Simulation summary

Formula & Theory & Valence offset (film less substrate) [eV] & Conduction offset (film less substrate) [eV] \\
\hline
LaCrO₃(100) (Pnma)/ZnSe(110) (F4̄3m) heterointerface & r²SCAN+rVV10 with HSE06 band edges & -1.50 & 0.567 \\
Fm-3m Ba2MgWO6(111) on P63/mmc ScAl3C3(0001) & r²SCAN+rVV10 with HSE06 band edges & -4.09 & -0.528 \\
Fm-3m CaF2(111) on F-43m ZnSe(111)A, fit 2 & r²SCAN+rVV10 with HSE06 band edges & -4.77 & 2.38 \\
I4/mcm TlInSe2(100) on R-3m KLaTe2(0001) & r²SCAN+rVV10 with HSE06 band edges & -1.39 & -2.41 \\